With scalar-relativistic PBE0, we obtain for the O–Ne pair (neutral atoms, isolated) (lowest-energy electronic solution found, head-on encounter, energy as ECM) (remark: not checked against measurements) a distance of closest approach at 1000 eV of 0.2801 Å and a distance of closest approach at 3000 eV of 0.1554 Å.